Simulation summary

According to PBE+D3(BJ), ordered GaSe₀.₅S₀.₅ [P3m1] has a hole effective mass (harmonic mean over directions) of 0.308 m₀.

According to PBE+D3(BJ), indium-site lead (PbIn) (site 1 of 3) in GaIn₃Se₃S [P3m1] (at a (0001) biaxial strain of +3% (ordered structure's axes), site fraction 1/12) (remark: doubtful: the moment doesn't fit the electron count, so bands are partly filled on this k-mesh) has a total spin moment per cell of 0.667 Bohr magnetons and a largest single-site spin moment (m_max) of 0.102 Bohr magnetons.

At the DFT (PBEsol) level, a neutral In-on-Sr antisite (6-fold site) in Sr11In3Al4 [Fm-3m] (36-atom cell) shows a mean density of states in a window of roughly ±0.4 eV centred on EF of 0.732 states/eV per atom.

At the DFT (PBEsol) level, BiSrBa [I4/mmm] (remark: without LO-TO splitting) shows an ω_max(Γ) of 111 cm^-1.

According to DFT (PBE), a free-standing 2D crystal of MoSeTe [P6₃mc] (3 layers thick) (remark: doubtful) has an IP of 5.47 eV.

According to MACE-MPA-0 (machine-learned potential), the (0001) surface of Fe3Sn [P63/mmc] (8.5 Å film) has a specific surface energy of 1.37 J/m2.

At the DFT (PBE) level, a neutral vacancy on the niobium sublattice (VNb) in NbTaLi₂O₆ [R3] (40 atoms per supercell) shows a total spin moment per cell of 5 Bohr magnetons and a largest single-site spin moment (m_max) of 0.836 Bohr magnetons.

According to PET-MAD-S 1.6 (machine-learned potential), selenium-site iodine (ISe) (site 1 of 3) in MoNbSSe₃ [P3m1] (1/12 substitution) (remark: doubtful: it includes the strain energy of another functional's geometry) has a ΔE_sub of 1.15 eV.

At the DFT-LDA level, ordered Ta₀.₆Nb₀.₄ [C2/m] shows a lattice parameter along the a axis of 10.25 angstrom, a unit-cell edge length b of 3.255 angstrom and a c of 7.249 angstrom.

At the DFT (PBEsol) level, the (0001) corundum-type In₂O₃ surface (t_film = 7.3 Å) shows a specific surface energy of 1.14 J/m2.

According to DFT (PBE), Ca₃SSe₂ [P-6m2] has a hole effective mass (harmonic mean over directions) of 0.609 m₀, a modulus of rigidity (Hill average) of 30.05 GPa, a Young's modulus (Voigt–Reuss–Hill average) of 74.98 GPa, a C11 of 88.73 GPa and a C12 of 30.51 GPa.

According to DFT (PBE), the (11-20) AlGaInAs₃ surface [P3m1] (t_film = 10.4 Å) has an average nearest-neighbor distance of 2.502 angstrom, a slab thickness d between the centres of the outermost atoms of 9.244 angstrom and a shortest nearest-neighbor distance of 2.446 angstrom.

At the DFT (PBEsol) level, Pb₂PF [R-3m] shows a mean density of states in a window of roughly ±0.2 eV centred on EF of 0.038 states/eV per atom.

At the PET-OMAD-S (machine-learned potential) level, ordered Ge₀.₇₅Sn₀.₂₅ [Cm] shows a volume of 25.6 Å^3/atom.

At the r2SCAN meta-GGA level, neutral interstitial rubidium (Rbᵢ) in TiKRbCl₆ [F-43m] (relative to the pure elements, supercell of 36 atoms) (remark: doubtful: it includes the strain energy of another functional's geometry) shows an energy of formation of -0.97 eV.

At the DFT (PBE) level, the (110) TiGeSi surface [F222] (t_film = 6.3 Å) shows a mean density of states in a window of roughly ±0.2 eV centred on EF of 0.504 states/eV per atom.